Calculated properties

Calculations on MgSn5O6 (P4mm, #99) with LDA (remark: doubtful: it includes the strain energy of another functional's geometry) yield an E_form of -1.7 eV atom⁻¹.